We ran r2SCAN+rVV10 on a bilayer of α-In2Se3-type In2S3 (fourfold side down) on α-In2Se3-type In2S3 (fourfold side up) sliding from AcBbA BcCaB to AcBbA CaAbC stacking (at +4% biaxial strain, sites lettered from the bottom, anions in capitals) (remark: this method missed its lab check) and found that its width of a shear domain wall (Frenkel-Kontorova model) is 2.89 nm.
When a bilayer of H-MoSeTe (Te-Mo-Se from the bottom) on H-MoSeTe (Se-Mo-Te from the bottom) sliding from AbA BcB to AbA CaC stacking (sites lettered from the bottom, anions in capitals) is calculated with r2SCAN+rVV10 (remark: this method missed its lab check), the width of a shear domain wall (Frenkel-Kontorova model) is 4.17 nm.
When MoSSe bilayer on the AbA BcB-to-AbA CaC sliding path, upper layer Se-Mo-S and lower layer S-Mo-Se (bottom to top) (under 4 GPa of vertical compressive stress, atomic planes lettered upward, capitals mark anions) is calculated with rev-vdW-DF2 (remark: the same calculation in r2SCAN+rVV10 missed its lab check; sensitive to the choice of valence shells), the width of a shear domain wall (Frenkel-Kontorova model) is 2.46 nm.
We ran r2SCAN+rVV10 on a parallel bilayer of GaSe sliding from AbbA BccB to AbbA CaaC stacking (under a vertical pressure of 1 GPa, sites lettered from the bottom, anions in capitals) (remark: this method missed its lab check) and found that its width of a shear domain wall (Frenkel-Kontorova model) is 3.58 nm.
We ran optB86b-vdW on a bilayer of PtSSe (S-Pt-Se from the bottom) on PtSSe (Se-Pt-S from the bottom) sliding from AcB CaB to AcB AbC stacking (stacking listed bottom to top, anions in uppercase) (remark: the same calculation in r2SCAN+rVV10 missed its lab check; sensitive to the choice of valence shells) and found that its width of a shear domain wall (Frenkel-Kontorova model) is 2.76 nm.
When WSSe bilayer on the AbA BcB-to-AbA CaC sliding path, upper layer S-W-Se and lower layer Se-W-S (bottom to top) (-2% in-plane biaxial strain, sites labeled bottom to top, uppercase for anions and lowercase for cations) is calculated with optB86b-vdW (remark: the same calculation in r2SCAN+rVV10 missed its lab check; sensitive to the choice of valence shells), the width of a shear domain wall (Frenkel-Kontorova model) is 4.48 nm.
When two parallel WGe₂N₄ layers sliding from AbBcBbA BcCaCcB to AbBcBbA CaAbAaC registry (stacking listed bottom to top, anions in uppercase) is calculated with LDA (remark: the same calculation in r2SCAN+rVV10 missed its lab check), the width of a shear domain wall (Frenkel-Kontorova model) is 6.44 nm.